Computed values

Within r²SCAN, a neutral Si vacancy defect (VSi) in Ge₃Mo₂Si (Cm) (36-atom cell, from the pure elements) is found to have a formation energy of 2.3 eV.